1. ordered InP$_{0.5}$Sb$_{0.5}$(110) [I$\bar{4}$2d], 6.6-Å-thick slab: DFT (PBEsol) EA 4.61 eV
2. Ta-W-Mo compound TaW$_{5}$Mo$_{4}$ [P4/mmm], (110) surface plane, 4.5-Å-thick slab: rev-vdW-DF2 (remark: doubtful) N(E) within ~0.2 eV of E$_{F}$ 1.050 states/eV per atom
3. yttrium scandium indium nitride (Y$_{3}$Sc$_{2}$In$_{3}$N$_{8}$) [Cm], neutral N vacancy defect (site 8 of 8), supercell size: 32 atoms, reference: pure elements: optB88-vdW (remark: doubtful: it includes the strain energy of another functional's geometry) defect formation enthalpy ΔH$_{f}$ 3.06 eV
4. Be$_{2}$Ge$_{2}$P$_{3}$As [C2], Ga-on-Be substitution, substituted fraction x = 1/8: DFT (PBEsol) energy of substitution 0.78 eV
5. BaSiP$_{2}$O$_{8}$ [C2/m], Sb-on-P substitution, substituted fraction x = 1/8: DFT (PBEsol) (remark: doubtful: the cell isn't fully relaxed) energy of substitution 5.58 eV
6. Zr-Nb-Sn compound ZrNbSn [I4/mmm], (100) surface plane, 8.0-Å-thick slab: r2SCAN meta-GGA N(E) within ~0.2 eV of E$_{F}$ 1.168 states/eV per atom
7. yttrium gallium silicide (Y$_{2}$GaSi$_{2}$), (100) slab, around 8 Å in thickness, indices relative to the ordered structure's axes, outermost Y exchanged for Lu: HISS calculated electronic band gap 0.00 eV
8. palladium selenide (Pd$_{3}$Se$_{4}$) [R$\bar{3}$m], neutral Se vacancy defect (site 2 of 2), 28-site supercell, μ_Pd at the Pd-rich limit: HSE06 hybrid DFT (remark: doubtful: it includes the strain energy of another functional's geometry) defect formation enthalpy ΔH$_{f}$ 0.04 eV
9. CdHg$_{3}$S$_{2}$SeTe [Amm2]: r2SCAN meta-GGA mean Hg–neighbor distance (4 nearest neighbors) 2.668 Å
10. Rb$_{2}$TaSBr$_{5}$ [I4mm]: PET-MAD-S 1.6 (machine-learned potential) volume per atom 32.3 Å^3/atom
11. La-Ir-Co compound La$_{6}$IrCo [P$\bar{1}$]: r2SCAN meta-GGA volume per atom 34.2 Å^3/atom
12. PtBi2Se [R-3m], (11-20) surface, 4.0 Å film: DFT (PBEsol) surface formation energy 0.41 J m⁻²
13. Nb$_{2}$TiSiC$_{4}$ [P3m1]: DFT (PBEsol) N(E) within ~0.4 eV of E$_{F}$ 0.430 states/eV per atom
14. Sr-Rh-Pt-Ga compound Sr$_{2}$Rh$_{3}$PtGa$_{4}$ [P$\bar{4}$m2], neutral Rh vacancy defect (5-fold site), supercell size: 30 atoms, reference: pure elements: r2SCAN+rVV10 defect formation enthalpy ΔH$_{f}$ 1.62 eV
15. zirconium platinum germanide (ZrPtGe) [P6$_{3}$mc], (11$\bar{2}$0) surface plane, 6.4-Å-thick slab: optPBE-vdW calculated electronic band gap 0.00 eV
16. Rh-Co-Ni compound Rh$_{12}$CoNi$_{3}$ [P4/mmm], Ir-on-Rh substitution (site 1 of 5), Ir doping level: 4.17%: DFT (PBEsol) DOS spin polarization near E$_{F}$ -0.78 %, net spin magnetisation per cell 15.88 μ_B, max. atomic spin moment m$_{s}$ 1.742 μ_B
17. Sr2NiSi3 [Pmm2], neutral Si-on-Ni antisite, 24-atom cell: r2SCAN meta-GGA N(E) within ~0.4 eV of E$_{F}$ 0.402 states/eV per atom
18. GeC(11$\bar{2}$0) [P$\bar{6}$m2], 4.8-Å-thick slab: DFT (PBEsol) work function 4.77 eV
19. Si$_{7}$C$_{5}$Ge$_{2}$ [Imm2], neutral Si vacancy defect (site 3 of 4), supercell size: 28 atoms, reference: pure elements: DFT (PBEsol) defect formation enthalpy ΔH$_{f}$ 1.33 eV
20. Hf-Nb-Al compound Hf$_{2}$NbAl [P4/mmm]: r2SCAN+SOC N(E) within ~0.4 eV of E$_{F}$ 0.974 states/eV per atom
21. AgCu$_{2}$AsS$_{4}$ [Pmn2$_{1}$]: r2SCAN meta-GGA conduction-band effective mass 0.13 m0
22. W-Mo-Cr compound W$_{4}$Mo$_{4}$Cr [Fmmm], (100) surface plane, 8.8-Å-thick slab: DFT (PBEsol) calculated electronic band gap 0.00 eV
23. YMn₂Ge₂ [I4/mmm], neutral yttrium interstitial (Yᵢ), vs. pure elements, 25 atoms/cell: r2SCAN meta-GGA defect formation enthalpy ΔH$_{f}$ 4.65 eV
24. RuFeRhGa [F-43m], (110) surface, 8.4 Å film: DFT-LDA N(E) within ~0.2 eV of E$_{F}$ 0.997 states/eV per atom, DOS spin polarization near E$_{F}$ 16.37 %, max. atomic spin moment m$_{s}$ 2.812 μ_B